Computed values

According to r2SCAN with semicore states, an O atom (bonded to 3 Ga at 1.86 to 1.90 Å) in amorphous GaZnO_x (Ga/Zn = 2/1) (non-defective cell, melt-quench realization 7) (remark: such values missed their lab check; a learned potential made the glass) has a quadrupole coupling C_Q of ¹⁷O of 5.68 MHz.
At the r2SCAN with semicore states level, an O atom (bonded to 1 In and 3 Zn at 1.93 to 2.13 Å) in In-Ga-Zn oxide (amorphous, 1:1:2 metal atomic ratio) (non-defective cell, melt-quench realization 7) (remark: such values missed their lab check; a learned potential made the glass) shows a quadrupole coupling C_Q of ¹⁷O of 2.07 MHz.
At the DFT (r2SCAN) level, an O atom (bonded to 2 In, 1 Ga and 1 Zn; 3.36 Å from the defect) at interstitial H (charge -1; as a hydroxyl; nearest metals In at 2.6 Å, Ga at 2.6 Å, In at 2.7 Å, Ga at 2.8 Å and In at 2.8 Å) in In-Ga-Zn oxide (amorphous, 2:3:1 metal atomic ratio) (remark: such values missed their lab check; a learned potential made the glass; metals trap two of the electrons, and in HSE06 such forms are almost never as stable as charge +1; includes a lasting rearrangement of the glass) shows a quadrupole coupling C_Q of ¹⁷O of -4.84 MHz and a field-gradient asymmetry η of 0.56.
According to HSE06 on r2SCAN geometries, an O atom (bonded to 2 In, 1 Ga and 1 Zn; 2.58 Å from the defect) at an O vacancy holding one H (charge +1; as H on metal; the missing O was bonded to 1 In, 2 Ga and 1 Zn; nearest metals Ga at 1.9 Å, In at 2.4 Å, Zn at 2.5 Å, Ga at 2.6 Å and Ga at 3.5 Å) in In-Ga-Zn oxide (amorphous, 3:2:1 metal atomic ratio) (remark: such values missed their lab check; a learned potential made the glass) has a quadrupole coupling C_Q of ¹⁷O of 1.90 MHz.